formula; symmetry; method; theoretical density [g cm⁻³]; energy above the convex hull of competing phases [meV atom⁻¹]; crystal binding energy relative to isolated atoms [eV/atom]; electronic DOS g(EF) [per eV per atom]
In6Rh5; Immm; r2SCAN meta-GGA; 10.31; 6; 4.29; 0.39
Al2Au14Ni43; P-3; r2SCAN meta-GGA; 12.18; 43; 4.34; 0.86